Relaxed structures from a DFT study of an O vacancy near the interface of SiO2 on the polar faces of 4H-SiC (model 3)

They can include metastable forms and reference structures, such as a clean host or a free molecule. Learned potentials proposed many of the starting structures, and made any amorphous part.

A reaction's end (C91H10O61Si119), relaxed in r2SCAN:
281
Lattice="11.0972 0 0 -0.4268 11.089 0 -0.2774 0.1456 26.3739" pbc="T T T"
C 4.12 4.509 0.612
C 3.274 7.493 0.576
C 0.039 0.06 0.737
C 8.032 0.799 0.656
C 5.027 1.534 0.69
C 1.959 2.192 0.744
C 10.129 3.02 0.716
C 7.128 3.773 0.662
C 1.154 5.23 0.737
C 6.312 6.718 0.75
C 5.508 9.656 0.662
C 9.296 5.974 0.777
C 0.333 8.18 0.781
C 8.511 8.992 0.809
C 2.416 10.417 0.833
Si 3.715 2.76 1.231
Si 9.772 1.271 1.262
Si 6.736 2.035 1.298
Si 0.726 3.506 1.325
Si 8.846 4.249 1.305
Si 5.849 4.992 1.3
Si 2.863 5.75 1.263
Si 8.029 7.212 1.331
Si 5.012 7.95 1.288
Si 4.189 10.893 1.274
Si -0.106 6.463 1.357
Si 2.029 8.665 1.364
Si 10.23 9.453 1.397
Si 7.174 10.194 1.355
Si 1.625 0.551 1.611
C 9.731 1.281 3.189
C 6.729 2.027 3.188
C 3.724 2.766 3.159
C 0.748 3.504 3.22
C 8.855 4.242 3.202
C 5.861 4.987 3.188
C 2.885 5.738 3.174
C -0.097 6.465 3.242
C 8.018 7.222 3.219
C 5.011 7.947 3.187
C 7.167 10.169 3.229
C 4.17 10.893 3.19
C 2.041 8.67 3.252
C 10.179 9.431 3.274
C 1.616 0.548 3.401
Si 6.303 0.303 3.84
Si 8.441 2.514 3.827
Si 5.439 3.261 3.812
Si 2.46 4.006 3.821
Si 7.579 5.48 3.829
Si 4.585 6.221 3.825
Si 6.725 8.437 3.839
Si 3.346 1.052 3.878
Si 0.313 1.798 3.898
Si 10.566 4.741 3.851
Si 1.611 6.949 3.865
Si 9.727 7.701 3.871
Si 3.744 9.173 3.853
Si 0.769 9.89 3.937
Si 8.881 10.657 3.864
C 6.305 0.297 5.734
C 8.441 2.515 5.727
C 5.447 3.259 5.713
C 2.466 4.003 5.727
C 10.576 4.742 5.747
C 7.582 5.478 5.726
C 4.591 6.22 5.723
C 6.725 8.43 5.735
C 3.333 1.047 5.766
C 0.325 1.79 5.779
C 1.614 6.954 5.759
C 9.723 7.697 5.763
C 3.743 9.175 5.75
C 0.765 9.903 5.811
C 8.873 10.65 5.757
Si 6.728 2.025 6.345
Si 5.871 4.987 6.345
Si 1.615 0.555 6.4
Si 9.717 1.287 6.378
Si 3.746 2.776 6.364
Si 0.761 3.517 6.38
Si 8.868 4.245 6.352
Si 2.892 5.724 6.372
Si -0.092 6.467 6.385
Si 8.012 7.202 6.364
Si 5.018 7.938 6.368
Si 2.045 8.671 6.407
Si 10.148 9.417 6.408
Si 7.16 10.15 6.366
Si 4.176 10.896 6.379
C 6.727 2.02 8.228
C 3.741 2.773 8.247
C 8.877 4.248 8.235
C 5.87 4.986 8.233
C 8.019 7.203 8.25
C 1.611 0.554 8.294
C 9.722 1.28 8.255
C 0.768 3.514 8.27
C 2.889 5.725 8.264
C -0.085 6.475 8.278
C 5.015 7.934 8.258
C 2.041 8.675 8.298
C 10.151 9.419 8.3
C 7.162 10.14 8.254
C 4.168 10.891 8.262
Si 7.163 3.753 8.836
Si 10.995 0.057 8.929
Si 8.014 0.782 8.86
Si 5.011 1.535 8.87
Si 2.047 2.283 8.915
Si 10.152 3.004 8.874
Si 4.16 4.49 8.887
Si 1.187 5.24 8.913
Si 9.305 5.978 8.882
Si 6.313 6.713 8.869
Si 3.312 7.439 8.925
Si 0.335 8.195 8.948
Si 8.449 8.915 8.919
Si 5.45 9.657 8.885
Si 2.464 10.402 8.918
C 8.008 0.768 10.732
C 7.169 3.754 10.702
C 6.322 6.715 10.749
C -0.108 0.063 10.84
C 5.003 1.531 10.754
C 2.053 2.288 10.82
C 10.155 2.992 10.754
C 4.153 4.49 10.781
C 1.183 5.242 10.814
C 9.323 5.981 10.769
C 3.304 7.434 10.838
C 8.46 8.904 10.834
C 5.448 9.649 10.772
C 2.461 10.405 10.814
C 0.341 8.207 10.873
Si 6.729 2.02 11.285
Si 8.889 4.246 11.319
Si 5.881 4.985 11.311
Si 1.613 0.561 11.438
Si 9.672 1.291 11.423
Si 0.749 3.514 11.41
Si 8.029 7.158 11.439
Si 5.028 7.919 11.4
Si 7.16 10.138 11.389
Si 4.177 10.889 11.397
Si 3.77 2.777 11.462
Si 2.879 5.702 11.481
Si -0.082 6.474 11.473
Si 2.054 8.698 11.504
Si 10.153 9.437 11.518
C 6.725 1.999 13.096
C 8.92 4.256 13.145
C 5.866 4.99 13.129
C 1.614 0.595 13.319
C 9.617 1.3 13.345
C 0.726 3.514 13.287
C 5.033 7.886 13.277
C 7.145 10.114 13.265
C 4.196 10.883 13.285
C 3.808 2.78 13.432
C 2.874 5.678 13.446
C -0.059 6.479 13.397
C 8.034 7.112 13.366
C 2.083 8.727 13.449
C 10.156 9.461 13.482
Si 6.329 0.336 13.777
Si 0.241 1.796 13.835
Si 6.749 8.357 13.847
Si 3.37 1.03 13.918
Si 8.293 2.654 13.864
Si 5.657 3.301 13.89
Si 10.536 4.742 13.906
Si 7.546 5.267 13.888
Si 4.642 6.141 13.873
Si 2.409 3.904 14.037
Si 1.65 6.995 14.046
Si 9.721 7.682 14.024
Si 3.859 9.164 13.986
Si 8.783 10.665 14.001
Si 0.802 10.008 14.075
C 7.17 3.728 15.115
O 6.446 0.558 15.395
O 0.066 1.869 15.448
O 3.428 0.862 15.549
O 10.289 4.737 15.546
O 4.869 5.939 15.487
H 9.702 7.644 15.507
O 6.727 8.264 15.474
O 4.237 9.136 15.622
O 8.463 10.696 15.638
O 2.108 3.581 15.662
O 1.745 7.191 15.686
O 0.965 10.31 15.716
H 7.177 3.721 16.201
Si 1.146 2.483 16.502
Si 5.574 8.746 16.503
Si 7.114 11.116 16.457
Si 2.246 0.374 16.561
Si 10.619 4.741 17.129
Si 4.729 6.05 17.083
Si 1.855 6.754 17.238
O 6.314 9.958 17.29
O 7.907 1.221 17.467
O 0.172 3.298 17.542
O 0.636 5.798 17.532
O 3.196 5.919 17.508
O 5.262 7.526 17.518
O 5.487 4.84 17.821
O 2.479 10.822 17.88
O 9.392 5.321 18.034
O 1.784 7.879 18.401
Si 7.598 1.673 18.966
O 7.023 3.179 19.043
Si 5.698 4.087 19.234
Si 9.608 6.19 19.416
O 10.48 7.581 19.4
Si 2.478 10.584 19.476
H 1.555 4.221 19.564
H 2.255 4.464 19.573
O 6.528 0.676 19.681
O 4.451 3.14 19.666
Si 0.864 8.191 19.715
O 8.995 1.612 19.787
O 8.125 6.618 19.889
O 3.777 9.659 19.851
O 1.093 9.806 19.882
O 2.977 0.953 20.198
O 10.372 5.144 20.403
O 5.933 5.211 20.372
O 5.838 7.868 20.436
Si 6.75 6.561 20.733
Si 3.838 2.177 20.837
Si 4.73 8.936 20.961
O 1.313 7.578 21.16
Si 6.279 0.574 21.291
Si 9.051 1.667 21.396
O 5.044 1.524 21.696
O 5.55 10.13 21.705
O 2.967 3.05 21.866
O 9.386 3.159 21.872
Si 10.331 4.464 21.863
O 10.146 0.648 21.992
O 7.613 1.173 21.985
O 3.769 8.133 21.973
O 2.778 5.692 22.114
O 7.148 6.459 22.304
Si 2.443 7.269 22.283
O 0.682 4.109 22.456
Si 2.276 4.258 22.671
O 9.632 5.525 22.838
O 8.749 9.641 23.247
Si 8.231 6.025 23.415
Si 9.514 11.058 23.439
O 2.022 7.606 23.849
O -0.114 11.021 24.108
O 2.647 4.229 24.262
O 8.668 7.291 24.299
Si 8.063 8.754 24.416
O 9.04 0.835 24.454
O 7.655 4.975 24.469
O 6.457 8.636 24.513
O 7.177 2.455 24.645
O 5.224 4.071 24.617
O 3.969 9.114 24.665
O 5.962 11.123 24.653
O 4.091 6.406 24.753
Si 3.177 7.735 25.038
Si 3.898 4.828 25.125
Si 7.601 1.008 25.176
Si 6.725 3.882 25.183
Si 5.388 9.69 25.179
Si 0.829 0.396 25.558
O 1.37 1.97 25.696
O 8.55 9.448 25.784
O 1.752 10.55 25.78
H 4.753 1.663 25.965
H 9.888 3.187 25.991
H 0.827 5.369 26.012
H 6.056 6.858 26.029
H 9.055 6.138 26.061
H 0.055 8.337 26.057

A reaction's end (C91H10O61Si119), relaxed in r2SCAN:
281
Lattice="11.0972 0 0 -0.4268 11.089 0 -0.2774 0.1456 26.3739" pbc="T T T"
C 4.121 4.499 0.591
C 3.268 7.488 0.575
C 0.034 0.056 0.736
C 8.028 0.791 0.662
C 5.026 1.529 0.687
C 1.956 2.187 0.741
C 10.126 3.015 0.718
C 7.133 3.768 0.666
C 1.151 5.223 0.732
C 6.308 6.712 0.747
C 5.505 9.648 0.665
C 9.294 5.97 0.781
C 0.328 8.176 0.779
C 8.505 8.986 0.809
C 2.411 10.413 0.829
Si 3.713 2.755 1.223
Si 9.768 1.266 1.264
Si 6.734 2.031 1.299
Si 0.723 3.5 1.325
Si 8.846 4.245 1.312
Si 5.847 4.984 1.293
Si 2.862 5.742 1.252
Si 8.025 7.207 1.332
Si 5.008 7.944 1.288
Si 4.185 10.888 1.271
Si -0.108 6.459 1.356
Si 2.025 8.661 1.362
Si 10.225 9.449 1.395
Si 7.17 10.187 1.359
Si 1.621 0.547 1.608
C 9.726 1.278 3.191
C 6.724 2.023 3.189
C 3.72 2.762 3.154
C 0.744 3.499 3.219
C 8.852 4.238 3.206
C 5.856 4.981 3.184
C 2.882 5.731 3.166
C -0.1 6.46 3.24
C 8.013 7.218 3.219
C 5.007 7.943 3.186
C 2.036 8.668 3.25
C 7.162 10.165 3.231
C 4.166 10.89 3.188
C 10.173 9.428 3.273
C 1.611 0.545 3.399
Si 6.298 0.3 3.84
Si 8.436 2.51 3.829
Si 5.434 3.257 3.811
Si 2.456 4.001 3.818
Si 7.574 5.476 3.828
Si 4.581 6.217 3.821
Si 6.721 8.434 3.839
Si 3.341 1.049 3.876
Si 0.308 1.794 3.897
Si 10.563 4.737 3.851
Si 1.608 6.945 3.86
Si 9.723 7.697 3.869
Si 3.74 9.17 3.85
Si 0.764 9.888 3.935
Si 8.876 10.654 3.864
C 6.299 0.295 5.735
C 8.435 2.511 5.73
C 5.442 3.255 5.714
C 2.461 3.998 5.724
C 10.571 4.738 5.746
C 7.577 5.475 5.726
C 4.587 6.217 5.72
C 6.722 8.43 5.734
C 3.739 9.174 5.747
C 3.327 1.044 5.764
C 0.318 1.787 5.779
C 1.611 6.95 5.753
C 9.718 7.695 5.76
C 0.758 9.902 5.808
C 8.866 10.648 5.759
Si 5.865 4.984 6.343
Si 1.608 0.553 6.4
Si 9.711 1.285 6.381
Si 6.723 2.021 6.35
Si 3.74 2.772 6.364
Si 0.756 3.512 6.38
Si 8.863 4.242 6.353
Si 2.887 5.719 6.366
Si -0.097 6.464 6.379
Si 8.007 7.2 6.361
Si 5.016 7.938 6.363
Si 2.04 8.67 6.4
Si 10.141 9.416 6.406
Si 7.154 10.151 6.37
Si 4.171 10.895 6.379
C 6.722 2.015 8.238
C 3.734 2.768 8.249
C 8.871 4.245 8.238
C 5.863 4.983 8.23
C 8.013 7.201 8.245
C 1.603 0.553 8.295
C 9.715 1.28 8.259
C 0.761 3.51 8.271
C 2.884 5.72 8.256
C -0.091 6.472 8.269
C 5.015 7.937 8.251
C 2.035 8.676 8.287
C 10.142 9.42 8.297
C 7.155 10.145 8.262
C 4.163 10.893 8.262
Si 7.155 3.751 8.837
Si 10.986 0.058 8.932
Si 8.014 0.784 8.878
Si 5.004 1.534 8.879
Si 2.041 2.28 8.921
Si 10.147 3 8.879
Si 4.154 4.484 8.883
Si 1.179 5.236 8.905
Si 9.298 5.978 8.877
Si 6.308 6.711 8.864
Si 3.311 7.439 8.902
Si 0.328 8.193 8.933
Si 8.439 8.914 8.917
Si 5.442 9.662 8.891
Si 2.459 10.403 8.913
C 7.158 3.752 10.701
C 6.315 6.713 10.743
C 10.978 0.064 10.846
C 8.015 0.776 10.763
C 4.995 1.534 10.77
C 2.043 2.283 10.833
C 10.149 2.991 10.763
C 4.146 4.481 10.776
C 1.175 5.238 10.803
C 9.315 5.981 10.764
C 3.308 7.435 10.797
C 0.333 8.206 10.848
C 8.445 8.903 10.828
C 5.437 9.661 10.784
C 2.454 10.408 10.806
Si 6.723 2.023 11.303
Si 8.875 4.244 11.312
Si 5.871 4.983 11.309
Si 1.601 0.553 11.444
Si 0.738 3.513 11.419
Si 2.878 5.712 11.438
Si 8.019 7.157 11.435
Si 5.022 7.922 11.385
Si 7.154 10.142 11.401
Si 4.158 10.9 11.42
Si 9.686 1.3 11.47
Si 3.757 2.772 11.482
Si -0.086 6.476 11.454
Si 2.056 8.687 11.456
Si 10.138 9.43 11.5
C 6.718 2.001 13.116
C 8.898 4.255 13.13
C 5.853 4.989 13.127
C 1.593 0.562 13.32
C 0.715 3.524 13.303
C 5.03 7.892 13.26
C 7.14 10.121 13.278
C 4.166 10.904 13.327
C 2.881 5.708 13.36
C -0.06 6.486 13.377
C 8.023 7.111 13.364
C 2.092 8.703 13.363
C 10.139 9.447 13.447
C 9.654 1.321 13.455
C 3.777 2.781 13.485
Si 6.316 0.34 13.797
Si 4.629 6.151 13.85
Si 0.311 1.806 13.933
Si 8.284 2.666 13.892
Si 5.643 3.307 13.909
Si 10.505 4.763 13.88
Si 7.533 5.27 13.884
Si 6.739 8.357 13.851
Si 3.3 1.026 13.99
Si 2.405 3.997 13.988
Si 1.667 6.996 13.997
Si 9.713 7.679 14.007
Si 3.845 9.161 13.96
Si 0.802 9.928 13.99
Si 8.785 10.658 14.021
C 7.159 3.747 15.123
O 6.445 0.552 15.415
O 10.133 4.842 15.497
O 4.793 5.938 15.469
H 9.706 7.664 15.49
O 6.683 8.239 15.476
O 3.138 0.879 15.631
O 0.487 1.897 15.562
O 2.086 3.986 15.62
O 1.87 7.19 15.625
O 4.207 9.144 15.595
O 1.03 9.956 15.627
O 8.457 10.642 15.657
H 7.166 3.752 16.208
Si 5.523 8.734 16.497
Si 7.107 11.077 16.471
Si 1.26 2.923 16.578
Si 1.774 11.031 16.611
Si 10.47 4.943 17.073
Si 4.663 6.034 17.069
Si 1.86 6.782 17.189
O 6.284 9.93 17.292
H 1.106 0.526 17.38
O 0.505 6.007 17.4
O 7.927 1.174 17.475
H 2.235 2.417 17.534
O 0.036 3.528 17.478
O 3.136 5.86 17.528
O 5.169 7.521 17.505
O 5.486 4.852 17.778
O 2.78 10.534 17.786
O 9.293 5.514 18.035
O 1.833 7.885 18.377
Si 7.61 1.667 18.958
O 7.044 3.179 18.976
Si 5.734 4.105 19.186
Si 9.636 6.288 19.449
O 10.525 7.662 19.423
Si 2.613 10.534 19.399
O 4.484 3.178 19.63
O 6.536 0.687 19.692
Si 0.932 8.23 19.694
O 9.002 1.623 19.786
O 1.185 9.841 19.819
O 3.861 9.634 19.925
O 3.069 0.957 20.011
O 8.201 6.704 20.042
O 6.008 5.223 20.317
O 10.438 5.182 20.343
O 5.895 7.875 20.506
Si 3.85 2.18 20.747
Si 6.784 6.558 20.79
Si 4.8 8.94 21.044
O 1.394 7.624 21.137
Si 6.285 0.605 21.304
Si 9.054 1.706 21.393
O 5.012 1.525 21.669
O 2.917 3.046 21.737
O 9.423 3.203 21.83
Si 10.366 4.509 21.811
O 5.61 10.16 21.761
O 10.123 0.666 22.002
O 7.601 1.26 21.986
O 3.836 8.131 22.047
O 2.813 5.698 22.081
Si 2.487 7.277 22.282
O 0.702 4.156 22.44
O 7.096 6.376 22.374
Si 2.306 4.255 22.613
O 9.649 5.585 22.759
O 8.735 9.64 23.249
Si 8.259 5.998 23.424
Si 9.498 11.06 23.44
O 2.018 7.599 23.839
O -0.129 11.02 24.106
O 2.719 4.185 24.195
O 8.661 7.281 24.304
Si 8.053 8.744 24.414
O 9.028 0.837 24.46
O 7.794 4.9 24.487
O 6.446 8.62 24.513
O 5.292 4.154 24.595
O 7.133 2.43 24.657
O 4.075 6.413 24.747
O 3.955 9.119 24.677
O 5.959 11.105 24.656
Si 3.164 7.737 25.038
Si 3.922 4.829 25.097
Si 7.59 0.994 25.184
Si 6.766 3.882 25.188
Si 5.381 9.678 25.183
Si 0.82 0.394 25.555
O 1.36 1.969 25.693
O 8.536 9.442 25.782
O 1.743 10.55 25.778
H 4.757 1.657 25.962
H 9.881 3.184 25.993
H 0.819 5.362 26.007
H 6.05 6.856 26.026
H 9.052 6.129 26.066
H 0.05 8.333 26.055

A reaction's end (C91H10O61Si119), relaxed in r2SCAN:
281
Lattice="11.0972 0 0 -0.4268 11.089 0 -0.2774 0.1456 26.3739" pbc="T T T"
C 4.121 4.507 0.61
C 3.274 7.492 0.575
C 0.039 0.059 0.737
C 8.032 0.797 0.658
C 5.028 1.533 0.691
C 1.96 2.191 0.744
C 10.129 3.019 0.717
C 7.13 3.772 0.663
C 1.154 5.228 0.737
C 6.313 6.717 0.75
C 5.507 9.654 0.663
C 9.297 5.973 0.778
C 0.333 8.179 0.781
C 8.511 8.991 0.81
C 2.415 10.417 0.832
Si 3.716 2.759 1.231
Si 9.772 1.27 1.263
Si 6.737 2.035 1.299
Si 0.726 3.505 1.326
Si 8.847 4.249 1.307
Si 5.849 4.99 1.299
Si 2.864 5.749 1.262
Si 8.03 7.211 1.332
Si 5.012 7.949 1.288
Si 4.189 10.892 1.274
Si -0.105 6.462 1.358
Si 2.029 8.664 1.364
Si 10.23 9.452 1.397
Si 7.174 10.192 1.357
Si 1.625 0.55 1.611
C 9.731 1.28 3.19
C 6.729 2.026 3.189
C 3.724 2.765 3.159
C 0.748 3.503 3.221
C 8.855 4.241 3.204
C 5.861 4.986 3.188
C 2.885 5.736 3.173
C -0.097 6.464 3.242
C 8.018 7.221 3.219
C 5.011 7.946 3.188
C 7.167 10.168 3.23
C 4.171 10.892 3.19
C 2.041 8.669 3.252
C 10.179 9.43 3.275
C 1.616 0.547 3.401
Si 6.303 0.302 3.84
Si 8.441 2.513 3.828
Si 5.439 3.26 3.813
Si 2.46 4.005 3.822
Si 7.579 5.479 3.83
Si 4.585 6.22 3.825
Si 6.725 8.436 3.84
Si 3.346 1.051 3.879
Si 0.313 1.797 3.898
Si 10.566 4.74 3.852
Si 1.611 6.948 3.866
Si 9.728 7.7 3.872
Si 3.745 9.172 3.853
Si 0.77 9.889 3.938
Si 8.881 10.656 3.864
C 6.305 0.296 5.735
C 8.441 2.514 5.728
C 5.447 3.258 5.714
C 2.466 4.002 5.727
C 10.576 4.741 5.748
C 7.582 5.477 5.728
C 4.591 6.218 5.724
C 6.725 8.429 5.736
C 3.334 1.046 5.766
C 0.325 1.789 5.779
C 1.615 6.952 5.76
C 9.724 7.696 5.764
C 3.744 9.174 5.751
C 0.765 9.902 5.812
C 8.873 10.649 5.758
Si 6.729 2.024 6.346
Si 5.871 4.985 6.346
Si 1.616 0.554 6.401
Si 9.718 1.286 6.379
Si 3.747 2.775 6.365
Si 0.762 3.516 6.381
Si 8.868 4.245 6.353
Si 2.892 5.723 6.373
Si -0.092 6.466 6.387
Si 8.012 7.201 6.365
Si 5.018 7.937 6.369
Si 2.045 8.67 6.408
Si 10.148 9.416 6.409
Si 7.161 10.15 6.366
Si 4.176 10.895 6.38
C 6.728 2.019 8.229
C 3.741 2.772 8.248
C 8.878 4.248 8.236
C 5.87 4.985 8.234
C 1.612 0.553 8.295
C 9.723 1.28 8.256
C 0.768 3.513 8.271
C 2.889 5.724 8.265
C -0.085 6.474 8.279
C 8.019 7.202 8.251
C 5.015 7.933 8.259
C 2.041 8.673 8.299
C 10.151 9.418 8.301
C 7.162 10.139 8.255
C 4.169 10.89 8.262
Si 7.163 3.753 8.838
Si 10.995 0.056 8.93
Si 8.014 0.781 8.86
Si 5.011 1.534 8.87
Si 2.048 2.282 8.916
Si 10.153 3.003 8.875
Si 4.16 4.489 8.888
Si 1.187 5.239 8.915
Si 9.305 5.977 8.884
Si 6.314 6.712 8.87
Si 3.312 7.438 8.926
Si 0.335 8.194 8.95
Si 8.449 8.914 8.92
Si 5.451 9.656 8.886
Si 2.464 10.4 8.919
C 8.008 0.768 10.732
C 7.171 3.754 10.704
C -0.108 0.062 10.841
C 5.003 1.53 10.754
C 2.054 2.287 10.822
C 10.156 2.992 10.755
C 4.154 4.489 10.782
C 1.183 5.241 10.816
C 9.323 5.981 10.771
C 6.322 6.714 10.75
C 3.304 7.432 10.84
C 8.46 8.903 10.835
C 5.448 9.648 10.772
C 2.461 10.403 10.815
C 0.341 8.206 10.875
Si 6.73 2.02 11.286
Si 8.891 4.245 11.324
Si 5.882 4.984 11.313
Si 1.613 0.56 11.439
Si 9.672 1.291 11.424
Si 0.75 3.513 11.413
Si 8.029 7.157 11.44
Si 5.028 7.919 11.4
Si 7.16 10.138 11.389
Si 4.177 10.888 11.397
Si 3.771 2.776 11.463
Si 2.879 5.7 11.483
Si -0.082 6.473 11.475
Si 2.054 8.696 11.506
Si 10.153 9.436 11.519
C 6.726 1.999 13.096
C 5.866 4.989 13.131
C 8.923 4.256 13.152
C 1.614 0.593 13.319
C 9.617 1.3 13.345
C 0.727 3.513 13.29
C 5.034 7.886 13.277
C 7.145 10.115 13.265
C 4.196 10.881 13.284
C 3.809 2.778 13.433
C 2.874 5.676 13.448
C -0.059 6.478 13.399
C 8.033 7.112 13.367
C 2.083 8.723 13.453
C 10.155 9.461 13.482
Si 6.328 0.336 13.776
Si 0.241 1.795 13.837
Si 6.749 8.358 13.848
Si 3.371 1.028 13.919
Si 8.293 2.653 13.866
Si 5.657 3.3 13.891
Si 10.541 4.741 13.914
Si 7.547 5.267 13.891
Si 4.642 6.142 13.874
Si 2.411 3.901 14.04
Si 9.72 7.681 14.025
Si 3.859 9.163 13.987
Si 8.782 10.667 14
Si 1.649 6.991 14.051
Si 0.801 10.005 14.074
C 7.17 3.727 15.117
O 6.44 0.56 15.393
O 0.065 1.867 15.449
O 3.429 0.854 15.549
O 4.867 5.948 15.488
H 9.701 7.644 15.509
O 6.729 8.271 15.475
O 10.313 4.741 15.559
O 4.238 9.136 15.623
O 8.458 10.706 15.637
O 2.111 3.574 15.664
O 1.731 7.173 15.694
O 0.964 10.305 15.713
H 7.176 3.72 16.203
Si 1.15 2.473 16.504
Si 5.576 8.752 16.504
Si 7.109 11.126 16.458
Si 2.245 0.367 16.56
Si 10.636 4.731 17.145
Si 4.736 6.059 17.084
Si 1.859 6.747 17.249
O 6.314 9.966 17.291
O 7.891 1.236 17.466
O 3.207 5.926 17.52
O 5.269 7.533 17.521
O 0.184 3.283 17.553
O 0.663 5.771 17.574
H 10.094 10.681 17.677
O 5.501 4.848 17.812
O 2.479 10.809 17.876
O 9.402 5.319 18.036
O 1.779 7.886 18.399
H 10.181 10.876 18.39
Si 7.587 1.68 18.968
O 7.009 3.185 19.058
Si 5.686 4.098 19.23
Si 9.618 6.184 19.421
O 10.478 7.583 19.404
Si 2.485 10.578 19.472
O 4.425 3.159 19.644
O 6.521 0.678 19.682
Si 0.864 8.193 19.717
O 8.984 1.622 19.789
O 3.786 9.656 19.844
O 8.133 6.598 19.906
O 1.104 9.804 19.896
O 2.982 0.952 20.184
O 10.4 5.14 20.397
O 5.916 5.223 20.368
O 5.855 7.882 20.445
Si 6.749 6.561 20.738
Si 3.828 2.189 20.815
Si 4.735 8.941 20.963
O 1.311 7.575 21.16
Si 6.268 0.589 21.292
Si 9.041 1.676 21.398
O 5.037 1.552 21.684
O 5.534 10.147 21.713
O 2.934 3.06 21.826
O 9.386 3.167 21.873
Si 10.334 4.47 21.86
O 10.135 0.651 21.991
O 7.602 1.187 21.987
O 3.77 8.133 21.967
O 2.775 5.692 22.107
O 7.133 6.452 22.313
Si 2.443 7.27 22.279
O 0.675 4.118 22.477
Si 2.272 4.261 22.666
O 9.627 5.542 22.815
O 8.749 9.641 23.248
Si 8.23 6.024 23.414
Si 9.511 11.059 23.437
O 2.023 7.606 23.846
O -0.116 11.026 24.105
O 2.662 4.218 24.252
O 8.665 7.29 24.301
Si 8.062 8.754 24.416
O 9.038 0.834 24.455
O 7.676 4.965 24.47
O 6.456 8.636 24.513
O 7.173 2.452 24.648
O 5.236 4.082 24.614
O 3.968 9.114 24.665
O 5.959 11.122 24.654
O 4.088 6.406 24.751
Si 3.176 7.735 25.037
Si 3.904 4.827 25.121
Si 7.599 1.005 25.178
Si 6.733 3.883 25.185
Si 5.386 9.689 25.18
Si 0.828 0.396 25.557
O 1.369 1.97 25.697
O 8.549 9.447 25.785
O 1.751 10.551 25.779
H 4.754 1.662 25.966
H 9.888 3.187 25.992
H 0.826 5.368 26.012
H 6.056 6.858 26.029
H 9.055 6.136 26.062
H 0.055 8.336 26.057
